Simulation summary

r2SCAN meta-GGA run on rocksalt CsCl (space group No. 225), neutral Cl vacancy (V(Cl)), in the cesium-rich limit, using a cell of 32 atoms finished: energy of formation = 0.21 eV
r2SCAN meta-GGA run on ZrSnSe4 (space group C2/m), sheet, 2 layers finished: DOS near EF (about ±0.2 eV) = 0.172 states/eV per atom
RPBE run on monoclinic Al6P5As (space group No. 6), neutral Al vacancy (V(Al)) (site 2 of 6), 24-site supercell (remark: doubtful: the moment doesn't fit the electron count, so bands are partly filled on this k-mesh) finished: total magnetic moment per cell = 0.662 μB, maximum site-projected spin moment = 0.312 μB
SevenNet-l3i5 (machine-learned potential) run on rutile-type RhO2, neutral O vacancy (V(O)), in the oxygen-rich limit, using a cell of 24 atoms finished: energy of formation = 2.35 eV
HSE06@PBE run on cinnabar CdTe(10-10) slab, film 17.0 angstroms in thickness finished: computed energy gap = 1.28 eV; vs experiment: bulk CdTe (sphalerite, F-43m): band gap 1.5 eV (at Γ)
DFT (PBE) run on trigonal ordered Ga0.75Al0.25As (space group No. 156) finished: unit cell dimension a = 4.063 angstrom, c lattice constant = 13.36 angstrom
r2SCAN meta-GGA run on InGaO3 (space group Cm) (remark: doubtful: it includes the strain energy of another functional's geometry) finished: E_f = -1.88 eV per atom
r2SCAN meta-GGA run on MgCdZnO3 (space group Cm) finished: orientationally averaged electronic relative permittivity εr,∞ = 4.043, direction-averaged n(0) = 2.011
DFT (PBEsol) run on trigonal SnO2(0001) slab (space group No. 152), film 10.4 angstroms in thickness finished: computed energy gap = 1.71 eV; vs experiment: bulk SnO2 (rutile, P42/mnm): band gap 3.5 eV
DFT (PBEsol) run on NiAgCu2 (space group P4mm), (110) surface, 5.7 Å film finished: work function Φ = 4.81 eV
r2SCAN meta-GGA run on ThWB4 (space group Cmmm), (010) surface, 14.4 Å film finished: work function Φ = 3.07 eV
MACE-MPA-0 (machine-learned potential) run on trigonal InBAs2(11-20) slab (space group No. 156), film 3.8 angstroms in thickness finished: surface formation energy = 0.07 J m-2